trigonal Mo1 S5 Se3 W3 (P3m1), +0.8% uniaxial strain along [11-20] | rVV10 | energy relative to the unstrained cell: 0.723 meV/atom | uniaxial stress, positive in tension: 1.462 GPa
tetragonal Bi2 Mg4 Rb1 Sb1 (P4/mmm) | r2SCAN meta-GGA | calculated band gap: 1.14 eV
monoclinic Li3 S3 Sb1 Se1 (Cm) | DFT (PBEsol) | energy of formation: -0.82 eV per atom
tetragonal Al1 In1 Ni2 Pt2 Ti2 (P4̄m2) | vdW-DF3-opt2 | density of states within about 0.2 eV of the Fermi level: 0.802 states/eV per atom
rhombohedral B1 Cl2 K1 Se3 Zn2 (R32) | HSE06 hybrid DFT | calculated smallest direct gap: 3.536 eV
trigonal Mo2 Se5 Ta2 Te3 (P3m1) | DFT-LDA | density of states within about 0.4 eV of the Fermi level: 0.425 states/eV per atom | largest spin moment on one atom: 0.000 μB
Hg4SeS3 (Amm2) | HSE06 hybrid DFT | calculated band gap: 0.34 eV
Ir4RhAl5 (P4/m) | WC (remark: doubtful: it includes the strain energy of another functional's geometry) | energy of formation: -0.95 eV per atom
tetragonal Co2 Fe1 N1 Pd1 (P4/mmm), +3.38% shear strain between [110] and [001] | SCAN | net moment: 1.33 μB per atom
cubic Mo4 Ti1 Zr1 (F4̄3m) | HSE06 hybrid DFT | lowest optical phonon at the zone centre (negative if imaginary): 186.3 cm⁻¹
tetragonal Hg1 Se4 Si1 Tl2 (I4̄2m) | TASK | calculated smallest direct gap: 1.182 eV
rhombohedral LN (R3c), +2.4% uniaxial strain along [0001] | r2SCAN meta-GGA | mean transverse strain: -0.577 %
orthorhombic Pb2 Se3 Sn1 (Immm), on the lattice of Pb2SnS3 | DFT (PBEsol) | mean distance to the nearest neighbour: 2.894 Å | mean distance from the Se site to its 6 nearest neighbours: 2.928 Å
trigonal Mo4 Nb1 Ti1 (P3̄m1) | HSE06 hybrid DFT | energy of formation: -0.08 eV per atom
tetragonal Co1 Fe1 Ni2 (P4/mmm) | r2SCAN meta-GGA | density of states within about 0.2 eV of the Fermi level: 0.593 states/eV per atom | mean Fermi velocity: 3.997 10⁵ m/s | spin polarisation near the Fermi level: -53.15 % | largest spin moment on one atom: 3.044 μB
Zn5S3SeTe (R3m) | HSE06 hybrid DFT | calculated band gap: 1.23 eV
rhombohedral Al1 Au2 F6 Na1 (R3̄) | PET-MAD-S 1.6+D3(BJ) (machine-learned potential) | lowest optical phonon at the zone centre (negative if imaginary): -38.94 cm⁻¹
rhombohedral Cd3 Mg2 S3 Se2 (R3m) | r2SCAN+rVV10 | mean electron mass: 0.18 electron masses
tetragonal Bi1 In1 O2 Sc1 (I4mm), +2.4% biaxial strain in the (001) plane | HSE06 hybrid DFT | calculated band gap: 0.00 eV
W2Co3Al (Cmmm) | PET-OMat-S (machine-learned potential) | energy of formation: -0.11 eV per atom
Si3C2 (Cm) | r2SCAN meta-GGA | density of states within about 0.2 eV of the Fermi level: 0.133 states/eV per atom
trigonal S2 Se1 Y3 (P3̄m1) | GAM | energy of formation: -1.38 eV per atom
rhombohedral Co3 Ge2 (R3̄m) | DFT (PBEsol) | density of states within about 0.2 eV of the Fermi level: 1.056 states/eV per atom | spin polarisation near the Fermi level: -41.27 % | largest spin moment on one atom: 0.325 μB
C11b Ti₂Pd, -1.5% biaxial strain in the (110) plane | PET-MAD-S 1.6 (machine-learned potential) | energy relative to the unstrained cell: 5.093 meV/atom | mean in-plane stress, positive in tension: -3.518 GPa
Nb3Bi (Pm-3n) | DFT (PBEsol) | volume: 18.7 Å³ per atom
hexagonal zirconium dialuminide (P6/mmm), -4.5% uniaxial strain along [1-100], other dimensions held | r2SCAN meta-GGA (remark: without LO-TO splitting) | top optical phonon: 468 cm⁻¹
Sc2S (P63mc) | DFT-LDA | energy of formation: -1.40 eV per atom
monoclinic Cs1 K1 O2 Tl2 (Cm) | HSE06 hybrid DFT (remark: without LO-TO splitting) | top optical phonon: 368 cm⁻¹
monoclinic Ge1 Mg2 O6 Sn1 (C2/m) | SCAN+rVV10 | volume: 9.9 Å³ per atom
tetragonal Mg1 Ti2 Zr1 (P4mm) | HSE06 hybrid DFT | density of states within about 0.2 eV of the Fermi level: 0.578 states/eV per atom
monoclinic Si1 Ti1 Zn2 (C2/m) | r2SCAN meta-GGA | lattice constant a: 5.321 Å | lattice constant b: 5.312 Å | lattice constant c: 3.967 Å | density: 6.122 g/cm³ | mean distance to the nearest neighbour: 2.656 Å | mean distance from Si to its 12 nearest neighbours: 2.708 Å
cubic Ga3 Mg1 O1 (Pm3̄m) | DFT (PBEsol) (remark: doubtful: the cell is unstable against strain in DFT) | elastic constant C11: 34.14 GPa | elastic constant C12: 74.09 GPa | elastic constant C44: -12.97 GPa